Compound	Symmetry	System	Functional	Remark	Result
Cd₆SSe₃Te₂	C2/m, #12	-	PET-MAD-S 1.6 (machine-learned potential)	-	formation energy -0.57 eV per atom
CsCl-type LaHg	Pm-3m	+1.5% biaxial strain in the (001) plane	CHGNet 0.3.0 (machine-learned potential)	without LO-TO splitting	highest zone-center phonon 64 cm⁻¹
Al₂Mo₃Ti₃C₄	P3m1, #156	at a pressure of 10 GPa	DFT (PBEsol)	-	volume 11.6 Å³ per atom
In3As2Sb	Imm2	-3% uniaxial strain along [100]	MACE-MPA-0 (machine-learned potential)	-	volume 31.4 Å³ per atom